RbTlY2S4 (space group P-6m2) / r2SCAN shifted to the HSE06 gap + SOC / refractive index at long wavelengths 2.35 / electronic permittivity 5.54 / refractive index at 589 nm 2.49 / birefringence at long wavelengths 0.014 / birefringence at 589 nm 0.018 / onset of direct absorption at 1 per μm 3.63 eV
Ba3Ir2H12 (space group P-3m1) / r2SCAN shifted to the HSE06 gap / refractive index at long wavelengths 1.99 / electronic permittivity 3.97 / refractive index at 589 nm 2.05 / birefringence at long wavelengths 0.016 / birefringence at 589 nm 0.016 / Abbe number 26
NaSr2AcF8 (space group Pmmm) / r2SCAN shifted to the HSE06 gap / refractive index at long wavelengths 1.46 / electronic permittivity 2.14 / refractive index at 589 nm 1.47 / birefringence at long wavelengths 0.010 / birefringence at 589 nm 0.010 / Abbe number 99
PdSnS4 (space group P2/m) / r2SCAN+rVV10 shifted to the HSE06 gap / refractive index at long wavelengths 3.52 / electronic permittivity 12.4 / refractive index at 589 nm 4.26 / birefringence at long wavelengths 0.296 / birefringence at 589 nm 0.289 / onset of direct absorption at 1 per μm 1.45 eV